Simulation summary

RuAl2 (P-3m1), (10-10) surface, 14.8 Å film
functional: PET-OMat-S (machine-learned potential)
specific surface energy: 1.52 J/m^2

CoNiGe2(010) (Pmc21), 17.8 Å film
functional: PBE
near-Fermi-level density of states (DOS, window half-width ≈ 0.2 eV): 0.390 states/eV per atom

Nb4Se7Te (P3m1), neutral v_{Se} center (site 2 of 7), 36-atom cell, from the pure elements
functional: PET-OMat-S (machine-learned potential)
remark: doubtful: it includes the strain energy of another functional's geometry
formation enthalpy: 2.57 eV

Bi2Br3I3, sheet
functional: revPBE+D3(BJ)
remark: doubtful
EA: 4.03 eV

rutile vanadium dioxide(100) (P42/mnm), 4.5 Å film
functional: LDA
specific surface energy: 1.24 J/m^2

MgCdS2(11-20) (P3m1), 6.1 Å film
functional: PBEsol
average nearest-neighbour interatomic distance: 2.418 Å
geometric slab thickness excluding atomic radii: 4.426 Å
shortest interatomic distance d_min: 2.374 Å

demicheleite-(Cl) (BiSCl) (Pnma), neutral Cl interstitial, 24-atom cell
functional: PBE+D4
M_tot per cell: 0.919 μB
largest local magnetic moment (spin contribution): 0.289 μB

Li4Ag2PbBi(11-20) (R3m), 11.8 Å film
functional: PBE+D3(BJ)
work function: 4.04 eV

zinc-blende cadmium selenide(110) (F-43m), 10.9 Å film
functional: bond-order (force field)
specific surface energy: 0.75 J/m^2

gallium fluoride (GaF3) (R-3c)
functional: PBE0
computed bandgap energy: 7.82 eV
experiment: band gap = 9.8 eV

TiNbCN (I-4m2), B substituting for N (next to 4 Nb and 2 Ti), 25% B
functional: PBEsol
near-Fermi-level density of states (DOS, window half-width ≈ 0.4 eV): 0.329 states/eV per atom

HgZn2Sn3P6 (P-4m2), neutral P_{Zn} center, 24-atom cell, from the pure elements
functional: MACE-MPA-0 (machine-learned potential)
formation enthalpy: 1.80 eV

InAl4P3As2 (R3m)
functional: PET-OMat-S (machine-learned potential)
shear modulus (VRH average): 39.73 GPa
E_VRH: 100.3 GPa
elastic stiffness constant C11: 130.3 GPa
elastic stiffness constant C12: 44.43 GPa
elastic stiffness constant C13: 35.90 GPa
elastic stiffness constant C33: 141.7 GPa

Hf2TiC3 (Immm)
functional: SevenNet-0 (machine-learned potential)
bulk elastic modulus: 254 GPa

TaNb3N4 (Fmm2), B_{N} center (next to 4 Nb and 2 Ta), 25% B
functional: PBEsol
a-axis lattice constant: 5.733 Å
unit-cell parameter b: 5.982 Å
cell parameter along the c axis: 10.31 Å
mean dopant-site bond length (CN = 6): 2.246 Å
change in average atomic volume: 3.874 %

Zn3CdS3Se (Amm2)
functional: r²SCAN
conduction-band effective mass: 0.17 m0